DFT results

Compound & Symmetry & Case & Functional & Result \\
\hline
Mg2Zn3S4Se & Cm & neutral Zn vacancy (next to 3 S and 1 Se), 30-atom cell & HSE06 & calculated largest energy gap near the Fermi level 2.628 eV; calculated E_LUMO − E_HOMO 0.000 eV; largest atomic spin magnetic moment 0.427 μ_B \\
NbNi8 & I4/mmm & - & PBEsol & bulk elastic modulus 231 GPa \\
KLa₂TaO₆ & C2/m & point defect V_O (q = 0) (site 4 of 4), calculated in a cell of 40 atoms & r2SCAN & largest displacement of a host atom 0.141 angstrom \\
CaSnO3 & R-3 & (10-11) surface, 13.6 Å film & r2SCAN+rVV10+SOC & CBM depth below vacuum 2.55 eV \\
ordered Mg₀.₅Zn₀.₅SiSbAs & C2 & - & HSE06 & Voigt–Reuss–Hill shear modulus 32.18 GPa; modulus of elasticity (Hill average) 81.74 GPa; mixing enthalpy with respect to I212121 MgSiSbAs and I212121 ZnSiSbAs 9.641 meV per atom; polycrystalline Poisson's ratio ν (Hill average) 0.270; longitudinal sound speed in the polycrystalline material 4.829 km s⁻¹; polycrystalline transverse sound velocity 2.711 km s⁻¹ \\
ordered PbSe₀.₅Te₀.₅ & C2/m & - & HSE06 & ΔEf -0.52 eV atom⁻¹ \\
La₂PdSi₃ & P6/mmm & point defect Laᵢ (q = 0), calculated in a cell of 24 atoms & rMGGAC & DOS within ~0.4 eV of EF 0.374 states/eV per atom \\
PdCu₂Sn₂ & P6̄m2 & point defect Zn_Pd, 1 out of 6 & r2SCAN & lattice parameter a 4.443 angstrom; unit-cell edge length c 5.291 angstrom; ⟨d⟩ from the doped site to its 11 NNs 2.755 angstrom; change in average atomic volume 0.499 % \\